First-principles data

monoclinic HfO2 (P21/c), Pd on Hf's site, net spin 1 μB at charge -1 and 0 μB at charge -2, in a metastable form at charge -1 by DD-r²SCAN (remark: a lower electronic state was found; the carrier changes its orbital on the way; the host also self-traps holes; from an extrapolated curve; such barriers missed their lab check, and real ones can be far lower) -> classical capture barrier from the configuration-coordinate curves (hole capture at charge -2) 0.47 eV